Simulation summary

crystal, case, functional, remark, "bulk-referenced out-of-plane strain between cation planes 1 and 2 (labeled from the surface, two-face average) [%]", "bulk-referenced out-of-plane strain between cation planes 2 and 3 (labeled from the surface, two-face average) [%]", "bulk-referenced out-of-plane strain between cation planes 3 and 4 (labeled from the surface, two-face average) [%]"
"freestanding (010)-oriented ZrO₂ thin film 6 cation layers thick, cut from the ferroelectric orthorhombic Pca2_1 phase", "polar c axis, 2 NH substituting for O per face in a 27 Å² surface cell", r²SCAN+rVV10, not checked against measurements, -6.9, -0.1, -0.9